Relaxed structures from a DFT study of interstitial H near the interface of HfO2 on GaN(0001)

They can include metastable forms and reference structures, such as a clean host or a free molecule. Learned potentials proposed many of the starting structures, and made any amorphous part.

A periodic cell (Ga150H9Hf72N150O146, charge +1), relaxed in HSE06:
527
Lattice="11.037 11.47 0 -11.92 11.47 0 0.3635 -0.1144 23.3649" pbc="T T T"
N -2.527 2.603 0.084
N 2.568 3.978 0.12
N -6.591 6.386 0.129
N 4.897 6.383 0.117
N -1.227 7.873 0.115
N -10.484 10.25 0.115
N 0.997 10.255 0.122
N -5.198 11.891 0.091
N 6.277 11.891 0.081
N -2.967 14.068 0.09
N -6.14 14.843 0.085
N 5.336 14.849 0.075
N 2.126 15.444 0.12
N 1.393 18.492 0.145
N -1.67 19.338 0.096
N 0.568 1.591 0.194
N -0.502 4.725 0.16
N 1.841 7.023 0.155
N -4.482 8.638 0.215
N 7 8.633 0.211
N -7.314 9.343 0.227
N 4.169 9.346 0.221
N 0.13 13.054 0.196
N -0.94 16.189 0.156
N -3.469 5.642 0.28
N -2.148 10.926 0.341
N 9.33 10.921 0.325
N -3.909 17.104 0.275
N -8.251 12.444 0.362
N 3.227 12.447 0.372
Ga 4.377 4.569 0.715
Ga 0.562 8.432 0.702
Ga -2.664 9.08 0.728
Ga 3.929 16.039 0.721
Ga 0.111 19.895 0.701
Ga -3.1 20.542 0.723
Ga -0.748 2.913 0.815
Ga -3.931 3.788 0.767
Ga 1.262 5.262 0.802
Ga -1.643 6.108 0.831
Ga 5.841 10.076 0.844
Ga -8.684 10.593 0.767
Ga 2.8 10.595 0.769
Ga -3.434 12.314 0.793
Ga 8.044 12.311 0.774
Ga -1.184 14.378 0.826
Ga -4.37 15.255 0.782
Ga 0.82 16.729 0.805
Ga -2.083 17.576 0.827
Ga -4.852 6.864 0.946
Ga 3.564 7.609 0.888
Ga -5.638 10.08 0.851
Ga -6.528 13.093 0.873
Ga 4.951 13.096 0.869
Ga -9.669 13.666 0.887
Ga 1.806 13.669 0.903
Ga -5.286 18.327 0.946
Ga 3.107 19.074 0.899
Ga -11.817 11.38 0.98
Ga -0.335 11.382 0.998
N -3.91 3.813 2.743
N 4.452 4.574 2.715
N 0.517 8.397 2.706
N -2.599 9.138 2.729
N 8.026 12.224 2.743
N 4.001 16.043 2.721
N 0.071 19.857 2.706
N -3.037 20.6 2.724
N -0.801 3.001 2.804
N 1.357 5.315 2.78
N -1.699 6.099 2.8
N -4.818 6.858 2.849
N 3.586 7.62 2.817
N -5.652 9.975 2.804
N 5.828 9.973 2.799
N -8.748 10.663 2.76
N 2.732 10.665 2.765
N -3.45 12.232 2.76
N -6.539 13.009 2.805
N 4.939 13.009 2.803
N -9.643 13.72 2.823
N 1.828 13.725 2.838
N -1.24 14.47 2.795
N -4.341 15.283 2.756
N 0.916 16.784 2.767
N -2.141 17.568 2.782
N 3.133 19.088 2.824
N -0.373 11.413 2.894
N -5.253 18.323 2.851
N -0.816 22.874 2.877
Ga 0.516 1.73 3.434
Ga -2.592 2.527 3.381
Ga 2.711 4.048 3.38
Ga -0.393 4.798 3.41
Ga -3.473 5.584 3.409
Ga 4.893 6.332 3.427
Ga 1.805 7.116 3.381
Ga -1.25 7.907 3.366
Ga -4.349 8.665 3.413
Ga 7.132 8.662 3.41
Ga -7.421 9.415 3.404
Ga 4.061 9.418 3.403
Ga 0.986 10.142 3.429
Ga -2.169 10.914 3.416
Ga 9.308 10.906 3.404
Ga -5.206 11.742 3.43
Ga 6.269 11.739 3.423
Ga -8.305 12.442 3.404
Ga 3.169 12.447 3.408
Ga -3.015 14.005 3.412
Ga -6.117 14.803 3.391
Ga 5.351 14.802 3.39
Ga 2.254 15.527 3.404
Ga -0.835 16.269 3.413
Ga -3.897 17.056 3.429
Ga 4.443 17.802 3.428
Ga 1.352 18.57 3.401
Ga -1.695 19.36 3.381
Ga 0.542 21.6 3.419
Ga 0.065 13.217 3.467
N 2.731 4.046 5.341
N 1.824 7.129 5.348
N -1.257 7.905 5.341
N 8.432 13.981 5.347
N -6.107 14.775 5.349
N 5.362 14.777 5.348
N 0.518 1.732 5.376
N -0.384 4.81 5.445
N -3.486 5.587 5.363
N 4.912 6.35 5.377
N -4.343 8.644 5.374
N 7.133 8.645 5.369
N -7.428 9.399 5.362
N 4.05 9.404 5.364
N 0.957 10.155 5.386
N -2.151 10.927 5.372
N 9.325 10.921 5.362
N -5.213 11.706 5.373
N 6.257 11.703 5.368
N -8.311 12.452 5.357
N 3.163 12.456 5.361
N 0.059 13.228 5.407
N -3.016 13.995 5.377
N 2.265 15.53 5.365
N -0.827 16.284 5.378
N -3.906 17.06 5.382
N 4.467 17.82 5.376
N 1.372 18.575 5.365
N -1.703 19.351 5.354
N 0.517 21.616 5.375
Ga -0.838 2.954 5.933
Ga 1.453 5.346 5.926
Ga -1.748 6.152 5.934
Ga 2.287 2.258 5.972
Ga 4.494 4.566 5.991
Ga -4.812 6.871 6.008
Ga 6.683 6.867 6.007
Ga 3.595 7.633 6
Ga 0.498 8.384 6.019
Ga 8.893 9.143 6.019
Ga -2.589 9.159 6.026
Ga -5.669 9.919 5.999
Ga 5.81 9.916 5.999
Ga -8.753 10.667 5.991
Ga 2.726 10.673 5.998
Ga -0.381 11.436 5.999
Ga 11.099 11.412 5.987
Ga -3.455 12.209 6.014
Ga 8.012 12.19 6.007
Ga -6.542 12.978 5.967
Ga 4.93 12.978 5.968
Ga 1.837 13.736 5.983
Ga -1.257 14.51 6.034
Ga -4.339 15.272 5.996
Ga 7.125 15.27 5.989
Ga 4.031 16.038 5.99
Ga 0.936 16.796 6.009
Ga -2.138 17.571 6.01
Ga 3.137 19.095 5.996
Ga 0.053 19.841 6.016
N 2.28 2.269 7.92
N -0.821 2.984 7.938
N 4.487 4.567 7.936
N 1.418 5.333 7.93
N -1.718 6.112 7.939
N -5.674 9.909 7.948
N 5.802 9.908 7.95
N -8.762 10.672 7.939
N 2.717 10.671 7.947
N 11.096 11.444 7.942
N -6.535 12.963 7.908
N 4.945 12.963 7.91
N 1.84 13.736 7.929
N -4.335 15.266 7.949
N 7.148 15.272 7.944
N 4.049 16.038 7.933
Ga -0.379 4.798 7.984
N -4.797 6.868 7.973
N 6.674 6.872 7.969
N 3.576 7.62 7.965
N 0.485 8.37 7.984
N -2.579 9.145 7.988
N 8.892 9.154 7.979
N -0.381 11.447 7.953
N -3.451 12.19 7.968
N 8.023 12.189 7.961
N -1.248 14.514 8.008
N 0.94 16.799 7.977
N -2.144 17.57 7.974
N 3.137 19.093 7.959
N 0.044 19.847 7.975
Ga -8.296 12.461 8.53
Ga 3.177 12.468 8.536
Ga -6.111 14.741 8.536
Ga 5.363 14.742 8.534
Ga 2.287 15.515 8.546
Ga 0.544 1.73 8.584
Ga 2.739 4.034 8.556
Ga -3.481 5.588 8.599
Ga 4.907 6.351 8.599
Ga 1.822 7.122 8.618
Ga -4.354 8.662 8.632
Ga 7.126 8.659 8.632
Ga -7.434 9.405 8.591
Ga 4.045 9.408 8.598
Ga 0.943 10.18 8.57
Ga -2.123 10.928 8.638
Ga 9.353 10.924 8.636
Ga -5.228 11.684 8.582
Ga 6.247 11.682 8.584
Ga 0.093 13.218 8.594
Ga -3.026 13.972 8.581
Ga 8.433 13.966 8.576
Ga -0.825 16.315 8.639
Ga -3.917 17.064 8.582
Ga 4.46 17.822 8.59
Ga 1.377 18.586 8.605
Ga -1.725 19.348 8.644
Ga 0.501 21.643 8.56
Ga -1.277 7.88 8.662
H -0.404 5.221 10.03
N 0.558 1.778 10.549
N 2.762 4.034 10.494
N -7.45 9.413 10.545
N 0.934 10.188 10.505
N -5.221 11.671 10.526
N 6.263 11.676 10.529
N -8.279 12.472 10.451
N 3.201 12.476 10.459
N -3.027 13.952 10.55
N 8.457 13.966 10.539
N -6.109 14.722 10.462
N 5.379 14.728 10.46
N 2.325 15.505 10.483
N -3.944 17.057 10.531
N 0.491 21.669 10.494
N -3.493 5.595 10.553
N 4.876 6.352 10.565
N 1.8 7.106 10.598
N -1.294 7.867 10.627
N -4.365 8.68 10.583
N 7.114 8.678 10.585
N 4.032 9.419 10.553
N -2.099 10.94 10.601
N 9.378 10.942 10.6
N 0.125 13.232 10.567
N 4.431 17.824 10.553
N 1.353 18.586 10.587
N -1.735 19.35 10.602
N -0.816 16.326 10.651
N -0.37 4.906 10.997
Ga -4.37 15.253 11.044
Ga 2.37 2.253 11.125
Ga -0.815 3.005 11.095
Ga 4.537 4.525 11.141
Ga -4.834 6.904 11.14
Ga 6.668 6.895 11.144
Ga 0.472 8.446 11.143
Ga -8.773 10.713 11.079
Ga 2.707 10.719 11.089
Ga 1.929 13.736 11.125
Ga -1.246 14.497 11.07
Ga 7.106 15.255 11.066
Ga 4.085 15.998 11.123
Ga 1.028 16.747 11.135
Ga 0.024 19.918 11.118
Ga 1.556 5.293 11.241
Ga 3.576 7.663 11.2
Ga -3.481 12.143 11.163
Ga 8.001 12.143 11.173
Ga -6.527 12.957 11.158
Ga 4.953 12.962 11.157
Ga 3.118 19.125 11.187
Ga -2.61 9.18 11.337
Ga 8.878 9.16 11.336
Ga -5.712 9.943 11.265
Ga 5.776 9.943 11.27
Ga 11.138 11.449 11.253
Ga -0.338 11.451 11.258
Ga -2.221 17.59 11.298
Ga -1.865 6.195 11.446
O -0.886 2.768 12.931
H -2.624 9.25 12.892
H 8.854 9.26 12.89
O -8.971 11.005 12.863
O 2.501 11.029 12.869
O -1.324 14.263 12.919
O -4.404 15.147 12.909
O 7.098 15.159 12.931
O 4.38 15.714 12.947
O 1.63 16.739 12.945
O 2.497 2.34 13.002
O 2.139 5.287 13.011
O -5.095 6.91 12.977
O 6.403 6.897 12.983
O 0.636 8.623 13.009
O -6.56 12.742 12.958
O 4.918 12.755 12.956
O 2.06 13.863 13.017
O -7.109 15.71 12.967
O 0.187 20.092 12.99
O 0.342 0.089 13.116
O 3.397 7.879 13.082
O -5.837 9.925 13.122
O 5.656 9.932 13.129
O -0.109 11.56 13.128
O -3.614 12.082 13.084
O 7.863 12.098 13.092
O -2.675 17.708 13.07
O 2.945 19.334 13.07
O -2.347 6.289 13.179
Hf 1.553 7.061 13.931
Hf -3.107 13.938 13.896
Hf 8.38 13.941 13.936
Hf 1.097 18.515 13.889
Hf 0.712 1.939 13.992
Hf 0.258 13.415 13.983
Hf -5.01 5.127 14.091
Hf -5.44 16.579 14.083
Hf 5.146 8.05 14.193
Hf -6.35 8.051 14.181
Hf -8.01 12.291 14.158
Hf 3.476 12.307 14.165
Hf -10.255 10.197 14.331
Hf 1.226 10.217 14.349
Hf 2.926 15.827 14.341
Hf 3.43 4.379 14.431
O 4.736 6.063 14.637
Hf -4.603 11.089 14.617
Hf 6.885 11.089 14.624
O 4.28 17.513 14.623
O -0.036 5.99 14.686
O -0.477 17.453 14.68
O -4.677 9.016 14.985
O 6.817 9.014 14.987
O -2.978 15.58 15.039
Hf -2.482 17.669 15.008
O -2.493 4.103 15.086
Hf -2.036 6.195 15.095
O 1.434 12.287 15.148
O 1.521 3.436 15.169
O -8.407 10.46 15.171
O 3.082 10.473 15.176
O -10.054 12.279 15.164
O 1.046 14.888 15.204
O -1.013 1.835 15.374
O -1.47 13.329 15.36
O 1.981 17.386 15.422
O 2.434 5.946 15.461
O 1.451 8.303 15.502
O -6.356 11.848 15.542
O 5.131 11.87 15.541
O -4.189 13.178 15.492
O 7.309 13.175 15.523
O -7.94 13.977 15.471
O 3.538 14.014 15.451
O 1.008 19.754 15.469
O -4.039 6.319 15.602
O -4.48 17.767 15.567
O -0.157 10.176 15.811
O -5.947 15.566 15.751
O 5.6 15.571 15.769
O -0.598 21.627 15.794
O -2.948 10.735 15.873
O 8.547 10.737 15.867
O -7.196 8.385 16.11
O 4.282 8.403 16.121
O -2.229 19.417 16.221
Hf 0.719 4.94 16.332
O -1.794 7.943 16.282
Hf 0.259 16.426 16.329
Hf -3.668 8.861 16.673
Hf 7.848 8.879 16.665
Hf 10.292 11.649 16.681
Hf -1.221 11.663 16.674
Hf -5.922 13.692 16.687
Hf 5.581 13.709 16.7
O -1.94 16.741 16.842
Hf -2.089 3.138 16.933
O -1.457 5.239 16.901
Hf -7.294 10.389 16.859
Hf 4.203 10.413 16.86
Hf -2.556 14.627 16.889
Hf 2.983 7.155 17.034
Hf 2.087 13.693 17.04
Hf 2.541 18.597 17.004
O 6.24 10.176 17.143
Hf -9.406 13.675 17.051
Hf 0.005 8.611 17.205
O -5.253 10.168 17.151
Hf -0.441 20.056 17.168
O 2.461 4.34 17.338
O 4.651 5.881 17.329
O 4.206 17.323 17.314
Hf -4.807 5.468 17.426
O 1.984 15.82 17.368
Hf -5.248 16.943 17.411
O -0.036 3.522 17.538
O 0.724 6.591 17.515
O 0.392 12.711 17.535
O -4.396 14.936 17.543
O 0.298 18.075 17.496
O 0.866 1.151 17.583
O 7.102 14.933 17.591
O -0.556 15.119 17.645
O -8.364 11.992 17.715
O 3.101 11.996 17.714
O -4.606 7.514 17.915
O 6.922 7.505 17.892
O 2.041 8.901 17.9
O 1.625 20.372 17.859
O -2.122 12.935 18.027
O 9.37 12.9 18.048
O -7.495 14.295 18.111
O 3.992 14.308 18.1
O -0.861 10.233 18.192
O -1.292 21.656 18.188
O -5.8 12.397 18.347
O 5.66 12.387 18.342
O -3.29 9.575 18.682
O 8.198 9.582 18.673
Hf 3.832 4.73 18.804
O -3.043 5.856 18.817
O 4.418 9.846 18.848
Hf 3.383 16.205 18.807
O -3.511 17.257 18.818
Hf -1.075 5.694 18.877
O -7.061 9.855 18.856
Hf -1.545 17.073 18.862
O 3.062 6.716 19.095
O -0.963 7.707 19.138
O 2.633 18.194 19.072
O -1.49 19.101 19.118
Hf 0.061 2.259 19.187
Hf -5.105 10.579 19.172
Hf 6.377 10.569 19.17
Hf -0.392 13.739 19.195
O -6.053 16.317 19.244
O 2.123 2.763 19.326
O 1.703 14.196 19.331
O 5.427 16.331 19.256
O -1.369 3.761 19.594
Hf -7.573 12.625 19.617
Hf 3.891 12.635 19.613
Hf -3.612 7.61 19.733
Hf -8.624 8.921 19.716
Hf 2.857 8.94 19.745
O -1.855 15.183 19.664
Hf -4.004 19.059 19.706
Hf 9.65 10.483 19.948
Hf -1.836 10.482 19.958
O -0.069 0.564 20.311
O -0.515 12.038 20.307
O 6.441 8.912 20.432
O -9.137 10.7 20.373
O 2.333 10.719 20.378
O -3.556 11.643 20.436
O 7.917 11.641 20.43
O -5.061 8.934 20.459
O -6.199 11.542 20.743
O 5.274 11.54 20.737
O -6.362 13.98 20.698
O 5.118 13.982 20.689
O 1.353 5.128 20.794
O 0.93 16.584 20.756
O 0.909 19.359 20.848
O 1.364 7.91 20.885
O 3.902 4.699 20.956
O -2.442 8.736 20.994
O 3.469 16.177 20.963
O -2.878 20.213 20.989
O -1.4 5.916 21.068
O -7.485 7.925 21.137
O 4.008 7.93 21.141
O -1.85 17.363 21.073
O -4.603 6.468 21.193
Hf -5.756 15.881 21.152
Hf 5.717 15.882 21.16
O -5.024 17.931 21.178
O -0.761 21.335 21.245
O 0.185 2.851 21.284
Hf -0.629 7.853 21.314
O -0.334 9.885 21.275
O -8.97 12.956 21.32
O 2.52 12.956 21.341
O -0.237 14.318 21.297
O -3.986 14.885 21.287
O 7.507 14.895 21.268
Hf -1.082 19.298 21.29
Hf 2.134 3.347 21.436
Hf 2.646 6.442 21.438
Hf 1.705 14.815 21.439
Hf 2.194 17.911 21.435
Hf -4.819 12.817 21.505
Hf 6.653 12.809 21.494
Hf -1.478 3.938 21.647
Hf -10.476 11.407 21.611
Hf 0.994 11.433 21.627
Hf -1.919 15.392 21.687
Hf -5.715 8.032 22.084
Hf 5.792 8.022 22.063
H -3.202 5.769 22.656
H -1.672 10.809 22.698
H 9.803 10.797 22.682
H -7.936 12.431 22.71
H 3.533 12.438 22.721
H -3.647 17.226 22.65
